Calculated properties

[HSE06] triclinic copper metavanadate (P1̄) (remark: relaxed again to a volume 8% larger than its try's, with a line 87% as strong at 895 cm⁻¹): strongest infrared line in HSE06 = 498 cm⁻¹